{"compound": "the gas-phase dissociative ionization e⁻ + GaH2(NiPr2) → GaH(NiPr2) + H⁺ + 2 e⁻", "method": "PBE0-D3(BJ)//ωB97X-D3(BJ)", "remark": "not checked against measurements", "0 K thermochemical threshold energy [eV]": 16.95}
{"compound": "interstitial H near the interface of Si0.75Ge0.25 on Si(001) with the Si0.75Ge0.25 coherently strained", "system": "1.3 Å into the Si0.75Ge0.25 from interface 1, bonded to 2 Si at charge +1, bonded to 1 Si at charge -1", "method": "hybrid DFT (HSE06)", "remark": "one site in one model; a metastable level; its depth differs with its charge; this method missed its lab check", "energy of the +1/0 transition level relative to the valence-band edge of Si0.75Ge0.25 [eV]": 0.69, "thermodynamic transition level (+1/0), energy below the conduction band edge of Si0.75Ge0.25 [eV]": 0.22, "E(+1/0) − EV, with EV of Si [eV]": 0.95, "thermodynamic transition level (+1/0), energy below the conduction band minimum of Si [eV]": 0.17}
{"compound": "Mg in place of one Si atom in the top plane of the Si-terminated NbSi2(10-12) surface", "method": "r²SCAN+rVV10 on rescaled rev-vdW-DF2 geometries", "remark": "the same calculation in rev-vdW-DF2 missed its lab check on pure metals", "substitutional energy of Mg at the Si site (μ_Mg and μ_Si from the pure solids) [eV]": 1.14, "segregation energy ΔE_seg referenced to a like site 4.1 Å beneath the surface (negative values favour this site) [eV]": -0.51}
{"compound": "the Σ9 (111)/(-1-15)[1-10] asymmetric tilt grain boundary in rock-salt ZrN", "method": "r²SCAN + Landauer transport", "remark": "this method missed its lab check on pure metals' clean boundaries; may not be converged", "specific resistance [fΩ m²]": 1.71, "mean electron reflection probability for incidence from the (111) grain [%]": 67.1, "mean electron reflection probability for incidence from the (-1-15) grain [%]": 64.6, "ballistic Landauer conductance per unit area [×10¹⁵ S/m²]": 0.3845}